## isolated neutral Fe–Rb diatomic system, lowest state found, impact parameter b = 0, vs. Ecm
scalar-relativistic r2SCAN results
remark: not checked against measurements
closest-approach distance at 1 eV: 2.069 angstrom
closest-approach distance at 3 eV: 1.839 angstrom
closest-approach distance at 10 eV: 1.540 angstrom
closest-approach distance at 30 eV: 1.289 angstrom
closest-approach distance at 100 eV: 1.022 angstrom
closest-approach distance at 300 eV: 0.802 angstrom

## isolated neutral F–As diatomic system, lowest state found, impact parameter b = 0, vs. Ecm
scalar-relativistic CCSD(T) results
remark: not checked against measurements; less sure, as one determinant describes the pair poorly
closest-approach distance at 3000 eV: 0.2736 angstrom

## isolated neutral Ca–Sn diatomic system, lowest state found, impact parameter b = 0, vs. Ecm
scalar-relativistic PBE0 results
remark: not checked against measurements
closest-approach distance at 1000 eV: 0.602 angstrom
closest-approach distance at 3000 eV: 0.4103 angstrom

## isolated neutral O–La diatomic system, lowest state found, impact parameter b = 0, vs. Ecm
scalar-relativistic MP2 results
remark: not checked against measurements
closest-approach distance at 1 eV: 1.344 angstrom
closest-approach distance at 3 eV: 1.313 angstrom
closest-approach distance at 10 eV: 1.232 angstrom
closest-approach distance at 30 eV: 1.102 angstrom
closest-approach distance at 100 eV: 0.911 angstrom
closest-approach distance at 300 eV: 0.701 angstrom

## isolated neutral Si–S diatomic system, lowest state found, impact parameter b = 0, vs. Ecm
scalar-relativistic LDA results
remark: not checked against measurements
closest-approach distance at 1 eV: 1.441 angstrom
closest-approach distance at 3 eV: 1.404 angstrom
closest-approach distance at 10 eV: 1.307 angstrom
closest-approach distance at 30 eV: 1.142 angstrom
closest-approach distance at 100 eV: 0.869 angstrom
closest-approach distance at 300 eV: 0.622 angstrom

## isolated neutral Si–K diatomic system, lowest state found, impact parameter b = 0, vs. Ecm
scalar-relativistic PBE0 results
remark: not checked against measurements
closest-approach distance at 1 eV: 2.113 angstrom
closest-approach distance at 3 eV: 1.888 angstrom
closest-approach distance at 10 eV: 1.535 angstrom
closest-approach distance at 30 eV: 1.245 angstrom
closest-approach distance at 100 eV: 0.951 angstrom
closest-approach distance at 300 eV: 0.660 angstrom

## isolated neutral Mn–Ag diatomic system, lowest state found, impact parameter b = 0, vs. Ecm
scalar-relativistic Hartree-Fock results
remark: not checked against measurements
closest-approach distance at 1 eV: 2.178 angstrom
closest-approach distance at 3 eV: 1.956 angstrom
closest-approach distance at 10 eV: 1.663 angstrom
closest-approach distance at 30 eV: 1.391 angstrom
closest-approach distance at 100 eV: 1.072 angstrom
closest-approach distance at 300 eV: 0.822 angstrom

## isolated neutral Cd–W diatomic system, lowest state found, impact parameter b = 0, vs. Ecm
scalar-relativistic MP2 results
remark: not checked against measurements; lacks spin-orbit coupling, which matters here
closest-approach distance at 1 eV: 2.221 angstrom
closest-approach distance at 3 eV: 2.051 angstrom
closest-approach distance at 10 eV: 1.795 angstrom
closest-approach distance at 30 eV: 1.519 angstrom
closest-approach distance at 100 eV: 1.219 angstrom

## isolated neutral Si–Lu diatomic system, lowest state found, impact parameter b = 0, vs. Ecm
scalar-relativistic CCSD(T) results
remark: not checked against measurements
closest-approach distance at 1000 eV: 0.556 angstrom

## isolated neutral Br–Lu diatomic system, lowest state found, impact parameter b = 0, vs. Ecm
scalar-relativistic Hartree-Fock results
remark: not checked against measurements
closest-approach distance at 1 eV: 1.945 angstrom
closest-approach distance at 3 eV: 1.873 angstrom
closest-approach distance at 10 eV: 1.707 angstrom
closest-approach distance at 30 eV: 1.474 angstrom
closest-approach distance at 100 eV: 1.169 angstrom
closest-approach distance at 300 eV: 0.913 angstrom

## isolated neutral Ga–Sr diatomic system, lowest state found, impact parameter b = 0, vs. Ecm
scalar-relativistic Hartree-Fock results
remark: not checked against measurements
closest-approach distance at 1 eV: 2.437 angstrom
closest-approach distance at 3 eV: 2.147 angstrom
closest-approach distance at 10 eV: 1.766 angstrom
closest-approach distance at 30 eV: 1.423 angstrom
closest-approach distance at 100 eV: 1.090 angstrom
closest-approach distance at 300 eV: 0.829 angstrom

## isolated neutral Cl–Cd diatomic system, lowest state found, impact parameter b = 0, vs. Ecm
scalar-relativistic ωB97M-V results
remark: not checked against measurements
closest-approach distance at 1 eV: 1.839 angstrom
closest-approach distance at 3 eV: 1.745 angstrom
closest-approach distance at 10 eV: 1.563 angstrom
closest-approach distance at 30 eV: 1.330 angstrom
closest-approach distance at 100 eV: 1.042 angstrom
closest-approach distance at 300 eV: 0.807 angstrom

## isolated neutral Nb–Bi diatomic system, lowest state found, impact parameter b = 0, vs. Ecm
scalar-relativistic CCSD(T) results
remark: not checked against measurements; lacks spin-orbit coupling, which matters here; less sure, as one determinant describes the pair poorly
closest-approach distance at 30 eV: 1.578 angstrom

## isolated neutral Ge–Tc diatomic system, lowest state found, impact parameter b = 0, vs. Ecm
scalar-relativistic MP2 results
remark: not checked against measurements
closest-approach distance at 1 eV: 1.756 angstrom
closest-approach distance at 3 eV: 1.687 angstrom
closest-approach distance at 10 eV: 1.546 angstrom
closest-approach distance at 30 eV: 1.345 angstrom
closest-approach distance at 100 eV: 1.089 angstrom
closest-approach distance at 300 eV: 0.848 angstrom

## isolated neutral Mo–Bi diatomic system, lowest state found, impact parameter b = 0, vs. Ecm
scalar-relativistic CCSD(T) results
remark: not checked against measurements; lacks spin-orbit coupling, which matters here
closest-approach distance at 1 eV: 2.107 angstrom
closest-approach distance at 3 eV: 2.007 angstrom
closest-approach distance at 10 eV: 1.820 angstrom
closest-approach distance at 30 eV: 1.582 angstrom
closest-approach distance at 100 eV: 1.275 angstrom

## isolated neutral H–As diatomic system, lowest state found, impact parameter b = 0, vs. Ecm
scalar-relativistic MP2 results
remark: not checked against measurements
closest-approach distance at 1 eV: 1.080 angstrom
closest-approach distance at 3 eV: 1.010 angstrom
closest-approach distance at 10 eV: 0.866 angstrom
closest-approach distance at 30 eV: 0.681 angstrom
closest-approach distance at 100 eV: 0.4544 angstrom
closest-approach distance at 300 eV: 0.2919 angstrom

## isolated neutral Ga–Re diatomic system, lowest state found, impact parameter b = 0, vs. Ecm
scalar-relativistic PBE0 results
remark: not checked against measurements
closest-approach distance at 300 eV: 0.883 angstrom
closest-approach distance at 1000 eV: 0.661 angstrom
closest-approach distance at 3000 eV: 0.4871 angstrom

## isolated neutral Sc–Br diatomic system, lowest state found, impact parameter b = 0, vs. Ecm
scalar-relativistic MP2 results
remark: not checked against measurements
closest-approach distance at 3000 eV: 0.3767 angstrom

## isolated neutral Sn–Pb diatomic system, lowest state found, impact parameter b = 0, vs. Ecm
scalar-relativistic LDA results
remark: not checked against measurements; lacks spin-orbit coupling, which matters here
closest-approach distance at 1 eV: 2.033 angstrom
closest-approach distance at 3 eV: 1.940 angstrom
closest-approach distance at 10 eV: 1.764 angstrom
closest-approach distance at 30 eV: 1.545 angstrom
closest-approach distance at 100 eV: 1.278 angstrom

## isolated neutral Ru–I diatomic system, lowest state found, impact parameter b = 0, vs. Ecm
scalar-relativistic ωB97M-V results
remark: not checked against measurements
closest-approach distance at 1000 eV: 0.715 angstrom
closest-approach distance at 3000 eV: 0.515 angstrom

## isolated neutral Rb–Rh diatomic system, lowest state found, impact parameter b = 0, vs. Ecm
scalar-relativistic PBE0 results
remark: not checked against measurements
closest-approach distance at 1 eV: 1.896 angstrom
closest-approach distance at 3 eV: 1.781 angstrom
closest-approach distance at 10 eV: 1.595 angstrom
closest-approach distance at 30 eV: 1.384 angstrom
closest-approach distance at 100 eV: 1.130 angstrom
closest-approach distance at 300 eV: 0.905 angstrom

## isolated neutral Sc–Ru diatomic system, lowest state found, impact parameter b = 0, vs. Ecm
scalar-relativistic MP2 results
remark: not checked against measurements; far from CCSD(T), as second order isn't enough
closest-approach distance at 10 eV: 1.346 angstrom
closest-approach distance at 30 eV: 1.208 angstrom

## an isolated pair of neutral Li and Co atoms, lowest electronic state found, head-on collision, by centre-of-mass energy
scalar-relativistic ωB97M-V results
remark: not checked against measurements
closest-approach distance at 1000 eV: 0.260 angstrom
closest-approach distance at 3000 eV: 0.1512 angstrom

## an isolated pair of neutral Cr and Ru atoms, lowest electronic state found, head-on collision, by centre-of-mass energy
scalar-relativistic r2SCAN results
remark: not checked against measurements
closest-approach distance at 1000 eV: 0.595 angstrom
closest-approach distance at 3000 eV: 0.413 angstrom

## an isolated pair of neutral C and Cl atoms, lowest electronic state found, head-on collision, by centre-of-mass energy
scalar-relativistic MP2 results
remark: not checked against measurements
closest-approach distance at 1 eV: 1.229 angstrom
closest-approach distance at 3 eV: 1.184 angstrom
closest-approach distance at 10 eV: 1.082 angstrom
closest-approach distance at 30 eV: 0.935 angstrom
closest-approach distance at 100 eV: 0.727 angstrom
closest-approach distance at 300 eV: 0.4949 angstrom

## an isolated pair of neutral K and Rh atoms, lowest electronic state found, head-on collision, by centre-of-mass energy
scalar-relativistic PBE0 results
remark: not checked against measurements
closest-approach distance at 1 eV: 1.828 angstrom
closest-approach distance at 3 eV: 1.687 angstrom
closest-approach distance at 10 eV: 1.496 angstrom
closest-approach distance at 30 eV: 1.281 angstrom
closest-approach distance at 100 eV: 1.022 angstrom
closest-approach distance at 300 eV: 0.803 angstrom

## isolated neutral Rh–Pd diatomic system, lowest state found, impact parameter b = 0, vs. Ecm
scalar-relativistic MP2 results
remark: not checked against measurements; less sure, as one determinant describes the pair poorly
closest-approach distance at 1 eV: 1.852 angstrom
closest-approach distance at 3 eV: 1.757 angstrom
closest-approach distance at 10 eV: 1.591 angstrom
closest-approach distance at 3000 eV: 0.4982 angstrom

## an isolated pair of neutral La and Pt atoms, lowest electronic state found, head-on collision, by centre-of-mass energy
scalar-relativistic LDA results
remark: not checked against measurements
closest-approach distance at 300 eV: 1.015 angstrom
closest-approach distance at 1000 eV: 0.771 angstrom
closest-approach distance at 3000 eV: 0.571 angstrom

## an isolated pair of neutral V and Y atoms, lowest electronic state found, head-on collision, by centre-of-mass energy
scalar-relativistic ωB97M-V results
remark: not checked against measurements
closest-approach distance at 1000 eV: 0.574 angstrom
closest-approach distance at 3000 eV: 0.395 angstrom

## an isolated pair of neutral He and F atoms, lowest electronic state found, head-on collision, by centre-of-mass energy
scalar-relativistic PBE0 results
remark: not checked against measurements
closest-approach distance at 1 eV: 1.375 angstrom
closest-approach distance at 3 eV: 1.122 angstrom
closest-approach distance at 10 eV: 0.831 angstrom
closest-approach distance at 30 eV: 0.563 angstrom
closest-approach distance at 100 eV: 0.3812 angstrom
closest-approach distance at 300 eV: 0.2484 angstrom

## isolated neutral Na–Cu diatomic system, lowest state found, impact parameter b = 0, vs. Ecm
scalar-relativistic r2SCAN results
remark: not checked against measurements
closest-approach distance at 1000 eV: 0.4261 angstrom
closest-approach distance at 3000 eV: 0.2813 angstrom

## isolated neutral C–Lu diatomic system, lowest state found, impact parameter b = 0, vs. Ecm
scalar-relativistic LDA results
remark: not checked against measurements
closest-approach distance at 1 eV: 1.405 angstrom
closest-approach distance at 3 eV: 1.342 angstrom
closest-approach distance at 10 eV: 1.207 angstrom
closest-approach distance at 30 eV: 1.035 angstrom
closest-approach distance at 100 eV: 0.826 angstrom
closest-approach distance at 300 eV: 0.631 angstrom